With HSE, we obtain for CdMn3O8Ti2 (Imm2, no. 44) a calculated energy band gap of 1.91 eV.

Calculations on O4OsSc (P2_12_12, no. 18) with HSE yield a calculated energy band gap of 1.76 eV.

Calculations on Be3Cu8O16Zn (P-4m2, no. 115) with r²SCAN yield a shear modulus of 97 GPa and a Young's modulus of elasticity of 250 GPa.

Calculations on In3SbS4 (P-1) with r2SCAN+rVV10 yield a V/N of 26.2 Å3/atom.

With r2SCAN+rVV10, we obtain for Cu2Zn3S4 (P21) a calculated minimum vertical gap between the valence and conduction bands of 0.89 eV.

Calculations on Cu2MoO5 (P2_1/c, no. 14) with a test of r2SCAN+U's magnetic order (no splitting calculated) (remark: not an altermagnet) yield a HSE06-calculated average altermagnetic (AM) splitting of opposite-spin bands of 0.000 eV.

With r2SCAN+U, we obtain for GaO3V (P-1, no. 2) a density of 5.15 g/cm^3.

Calculations on AlGaO8Ta2 (I-4, no. 82) with r²SCAN yield a calculated energy band gap of 3.96 eV.

With r2SCAN+rVV10, we obtain for ordered In0.5Ga0.5Sb2 (P3m1, no. 156) a density of 5.97 g/cm^3, an E_hull (compound itself excluded from the hull) of 29 meV/atom, a cohesive energy of 2.92 eV atom⁻¹ and a density of states at the Fermi energy of 0.12 per eV per atom.

With PBEsol+DMFT at 300 K with a fixed double counting, we obtain for C2FeSc (P6_3/mmc, no. 194) (double counting: fixed, bands: pbesol, kelvin: 300) a proportion of states on the magnetic ions at the poorer edge of the DMFT band gap, defined as 0 if the gap is absent or set by a broad band of 0.00 %.

With r²SCAN, we obtain for L21 InPd2Ti a shear modulus of 32 GPa and a Young's modulus of elasticity of 90 GPa.

With r2SCAN+Gutzwiller, we obtain for PbPd8 (I4/mmm, no. 139) a quasiparticle mass renormalisation m*/m_DFT within the Gutzwiller approximation (GA) of 1.02 and an RMS local magnetic moment along one axis on the most magnetic site (Gutzwiller approximation) of 0.59 Bohr magnetons.

Calculations on CrMn2S6Sb (C2/c, no. 15) with r2SCAN+rVV10 yield an E_f of -0.78 eV atom⁻¹.

Calculations on Ir2Mn (P-3m1, no. 164) with r²SCAN yield an E_f of -0.26 eV atom⁻¹.

With DD-RSH-CAM, we obtain for ErLiO2 (I4_1/amd, no. 141) (remark: 4f levels left out) a calculated energy band gap of 7.62 eV.

Calculations on AsNbNi (Pnma, no. 62) with GGA-PBEsol yield a density of 9.04 g/cm^3, an E_hull (compound itself excluded from the hull) of -31 meV/atom and a density of states at the Fermi energy of 0.19 per eV per atom.

Calculations on Ag2HfIrO5 (P4_2/mcm, no. 132) with r²SCAN yield a calculated minimum vertical gap between the valence and conduction bands of 0.37 eV.

Calculations on Mn2CoPd2 (I4/mmm) (transition: Néel) with r2SCAN linear response, Monte Carlo yield a Néel temperature from linear-response theory of 455 K.

Calculations on O6TiVZr (P2_1/c, no. 14) with r2SCAN+U yield a V/N of 10.4 Å3/atom.

With r2SCAN+U, we obtain for NiO5Zr2 (C2/c, no. 15) a calculated minimum vertical gap between the valence and conduction bands of 3.83 eV.

With r2SCAN+rVV10, we obtain for CoSb2Te5 (P3) a V/N of 29.9 Å3/atom.

Calculations on AsCu3P (P-3m1, no. 164) with PET-MAD, harmonic, on a structure that the potential relaxed and DFT didn't yield a wavenumber of the lowest-lying q = 0 optical phonon computed with an ML potential (negative for an unstable mode) of 8 1/cm, an ω_max(Γ) (MLIP, no LO-TO splitting) of 338 1/cm, a lowest vibrational wavenumber among modes that double the unit cell (machine-learned force field, negative when imaginary) of -20 1/cm, a frequency of the most unstable phonon mode with a machine-learned interatomic potential (negative, or 0 if all modes are stable) of -20 1/cm and a highest phonon frequency from a machine-learned interatomic potential of 342 1/cm.

Calculations on Ba2O3 (I4_1/amd, no. 141) with r²SCAN yield a V/N of 18.6 Å3/atom.

Calculations on PuCmFe4 (P-3m1, no. 164) with r²SCAN yield a V/N of 16.7 Å3/atom.